| formula | space group | method | computed spin-orbit-corrected G0W0 minimum direct gap [eV] | computed offset of the smallest direct gap above the band gap in G0W0 with SOC [eV] |
|---|---|---|---|---|
| Hg1 Rh2 S4 | Fd-3m | G0W0@r2SCAN (with r2SCAN's spin-orbit coupling added) | 1.35 | 0.04 |
| Cd6 Sb2 Te4 Zn1 | C2/c | G0W0@r2SCAN (with r2SCAN's spin-orbit coupling added) | 0.80 | 0.00 |
| Bi1 K1 Mg1 | P4/nmm | G0W0@r2SCAN (with r2SCAN's spin-orbit coupling added) | 0.86 | 0.00 |
| Ge1 Li2 S4 Zn1 | Pmn2_1 | G0W0@r2SCAN (with r2SCAN's spin-orbit coupling added) | 4.08 | 0.00 |
| Nb1 O6 Pb2 Y1 | C2/c | G0W0@r2SCAN (with r2SCAN's spin-orbit coupling added) | 3.67 | 0.02 |
| In6AsP5 | C222 | G0W0@r2SCAN (with r2SCAN's spin-orbit coupling added) | 1.20 | 0.00 |
| Cs4 Se3 Zn1 | P2_1/m | G0W0@r2SCAN (with r2SCAN's spin-orbit coupling added) | 3.69 | 0.00 |
| Al2 S3 | Cc | G0W0@r2SCAN | 4.82 | 0.02 |